DFT results

| formula | symmetry | method | result |
|---|---|---|---|
| NbRuPtAl | I-4m2, no. 119 | SevenNet-l3i5 (machine-learned potential) | shear modulus (Hill average) 41.97 GPa; Young's modulus (Hill average) 118.0 GPa; elastic constant C11 240.4 GPa; elastic constant C12 182.8 GPa; elastic constant C13 190.4 GPa; elastic constant C33 285.0 GPa |
| CsKTl<sub>2</sub>O<sub>2</sub> | Cm, no. 8 | MACE-MPA-0 (machine-learned potential) | shear modulus (Hill average) 9.27 GPa; Young's modulus (Hill average) 23.50 GPa; Poisson's ratio (Hill average) 0.268; longitudinal speed of sound in a polycrystal 2.176 km/s; transverse speed of sound in a polycrystal 1.225 km/s; elastic Debye temperature 134.5 K |
| LaGe<sub>2</sub>NbO<sub>8</sub> | I-4, no. 82 | PET-MAD-S 1.6+D3(BJ) (machine-learned potential) | shear modulus (Hill average) 47.18 GPa; Young's modulus (Hill average) 130.5 GPa; elastic constant C11 316.5 GPa; elastic constant C12 173.0 GPa; elastic constant C13 128.7 GPa; elastic constant C33 220.9 GPa |
| CaRh<sub>3</sub>GaGe | P-6m2, no. 187 | PET-MAD-S 1.6 (machine-learned potential) | shear modulus (Hill average) 74.64 GPa; Young's modulus (Hill average) 189.9 GPa; elastic constant C11 214.1 GPa; elastic constant C12 62.71 GPa; elastic constant C13 112.0 GPa; elastic constant C33 288.3 GPa |
| Ru3CoNi2 | Pmmm | PET-OMat-S (machine-learned potential) | shear modulus (Hill average) 116.7 GPa; Young's modulus (Hill average) 301.3 GPa; Poisson's ratio (Hill average) 0.290; longitudinal speed of sound in a polycrystal 6.051 km/s; transverse speed of sound in a polycrystal 3.289 km/s; elastic Debye temperature 473.3 K |
| Cu4TiSe4 | I-42m | PET-OMat-S (machine-learned potential) | shear modulus (Hill average) 23.29 GPa; Young's modulus (Hill average) 61.74 GPa; elastic constant C11 85.91 GPa; elastic constant C12 40.25 GPa; elastic constant C13 48.45 GPa; elastic constant C33 85.15 GPa |
| LaScAg<sub>2</sub>F<sub>8</sub> | I4/mmm, no. 139 | BLYP | shear modulus (Hill average) 28.23 GPa; Young's modulus (Hill average) 76.15 GPa; highest zone-centre vibration of the computed cell 445.4 cm⁻¹; Poisson's ratio (Hill average) 0.348; longitudinal speed of sound in a polycrystal 4.900 km/s; transverse speed of sound in a polycrystal 2.363 km/s |
| Ba<sub>2</sub>SrCaSe<sub>4</sub> | P2/m, no. 10 | SevenNet-l3i5 (machine-learned potential) | shear modulus (Hill average) 19.06 GPa; Young's modulus (Hill average) 48.96 GPa; Poisson's ratio (Hill average) 0.284; longitudinal speed of sound in a polycrystal 3.744 km/s; transverse speed of sound in a polycrystal 2.056 km/s; elastic Debye temperature 212.6 K |